When Hg4SSe2Te (No. 25) (at 2 GPa) is calculated with MACE-MPA-0 (machine-learned potential), the atomic volume is 30.1 Å³/atom.